Calculated properties

## gas-phase negative ion formation via e⁻ + SF5Cl → SF4Cl + F⁻
r2SCAN-D4//ωB97X-D3(BJ) results
remark: not checked against measurements
thermochemical threshold at 0 K: 0.46 eV

## TaSi2 (space group P6_222, no. 180), solute Ti atoms, rich limits set by the pure elements or spontaneous vacancies, ignoring other compounds
PBEsol on r2SCAN geometries results
remark: the same calculation in r2SCAN missed its lab check; this route is in doubt
equilibrium E_a for Ta-vacancy-assisted diffusion from the ground-state site, Ta-rich: 8.84 eV
equilibrium E_a for Ta-vacancy-assisted diffusion from the ground-state site, Si-rich: 7.10 eV